Calculated properties

NiOTi3 (No. 63) | r2SCAN | states at the Fermi level 0.72 per eV per atom
InMg5Pd4 (No. 123) | r2SCAN | states at the Fermi level 0.36 per eV per atom